Computed values

Compound	Symmetry	Case	experimental value	Functional	Remark	Calculated band gap [eV]
SnClF₃	I4mm	-	-	HSE06	-	4.17
PbMgF₆	R3̄	-	-	HSE06	-	5.43
LiYTiO₄	Pnma	-	-	DD-r2SCANH with spin-orbit coupling	-	7.41
BaDy₂NiO₅	Immm	-	-	r²SCAN	4f levels left out	2.14
ZnGa₂I₄	P2₁	-	-	HSE06	-	2.80
Zr₂Sb₂S₇	P3̄m1	-	-	HSE06	-	0.54
LiBiOCl₂	P4/nmm	-	-	HSE06	-	3.71
KNa₂AlH₆	R3	-	-	r²SCAN	-	3.13
LuIrBi	F4̄3m	-	-	r2SCAN+rVV10	-	0.00
ScAlCO	R3̄m	-	-	r²SCAN	-	0.62
BaMg2(SO4)3	R-3c	-	-	r²SCAN	-	6.10
NaBaAs	P4/nmm	-	-	r2SCAN+rVV10	-	0.73
BaTa2O6	Amm2	-	BaTa2O6 (orthorhombic): band gap 4.1 eV	r²SCAN	-	2.87
La2B12H	I4/mmm	no spin	-	r²SCAN	-	0.00
B2 KCl	-	-	KCl (rock salt, Fm-3m): band gap 8.7 eV (mostly low-temperature values)	DD-r2SCANH	-	8.71
BaTiF6	R-3m	-	-	DD-r2SCANH with spin-orbit coupling	-	9.61
CsH	Pm3̄m	-	CsH (Fm-3m): band gap 4.4 eV (at zero pressure)	r2SCAN+rVV10	-	3.13
CsLiIr₄B₄	P4/mmm	-	-	PBE	-	0.00
MgPdF₆	R3̄	-	-	an optimally tuned hybrid with spin-orbit coupling	-	6.57
ZnS₃	P4̄2₁m	-	-	DD-RSH-CAM with spin-orbit coupling	-	3.71
KAu(IO3)4	C2	-	-	HSE06	-	3.74
CsAu₃S₂	P3̄m1	-	-	HSE06	-	2.70
TlCdAsS₃	Pmn2₁	-	-	HSE06	-	2.34
P₄O₆	I4̄3m	-	-	r²SCAN	-	4.12